Calculated properties

formula & symmetry & case & measured & functional & result \\
\hline
WSSe & Pm & neutral Se vacancy (site 4 of 4), 24-atom cell & - & PBE+D3(BJ) & mean radial shift ⟨Δr⟩ of the defect's first neighbours (negative if inward) -0.067 Å; displacement d$_{max}$ of the most displaced host atom 0.104 Å \\
hexagonal WC & P-6m2 & - & a = 2.906, c = 2.837 Å (WC type) & PBE & lattice parameter along the a axis 2.920 Å; c-axis length 2.846 Å \\